Computed values

Calculations on neutral interstitial H (H_{i}) in Nb5B2As (No. 69) (supercell of 32 atoms) with HSE03 yield a density of electronic states g(E) within roughly 0.4 eV on either side of the Fermi level of 0.263 states/eV per atom.
With r²SCAN, we obtain for the (110) Hf3Fe2In surface (No. 123) (thickness t = 12.9 Å) a density of electronic states g(E) within roughly 0.2 eV on either side of the Fermi level of 0.686 states/eV per atom.
Calculations on a neutral Mn-on-Ge antisite in CaMnGe2O7 (C2) (33-atom cell) with HSE06 yield a calculated maximum gap around the Fermi energy of 2.200 eV, a calculated HOMO-LUMO energy gap ΔEHL of 2.200 eV, a total spin magnetic moment of the cell of 12 μB and a largest local spin magnetic moment μ_spin of 2.814 μB.
Calculations on the (111) YbIn3 surface (No. 221) (thickness t = 13.2 Å) with LDA yield a work function of 4.01 eV.